DFT results

Compound  Symmetry  System  Method  Mean radial shift ⟨Δr⟩ of the defect's first neighbours (negative if inward) [Å]  Greatest distance moved by any host atom [Å]
Cs2K2CdP2  R-3m  neutral Cs-on-K antisite, 49-atom cell  HSE  0.069  0.143
IrZnGa4  I4/mcm, #140  neutral V(Zn), 24 atoms/cell  r²SCAN  -0.129  0.218
LaAuO3  P2_1/m, #11  neutral La(Au), 30 atoms/cell  HSE  0.214  0.261
SnGeSi  P-3m1, #164  neutral V(Ge), 24 atoms/cell  r²SCAN  -0.547  2.050
TiNiSi4  C2/m, #12  neutral V(Ti), 36 atoms/cell  r²SCAN  -0.055  0.096
Ti8N4O  P-4m2  neutral Ti vacancy (next to 3 N and 1 O), 26-atom cell  r²SCAN  0.029  0.086
La2Ir3ZnGe4  C222  neutral Ge vacancy (site 1 of 3), 30-atom cell  r²SCAN  -0.677  0.680
Sn7ZnO8  Amm2, #38  neutral V(Sn) (site 1 of 5), 32 atoms/cell  r²SCAN+D3(BJ)  0.254  0.349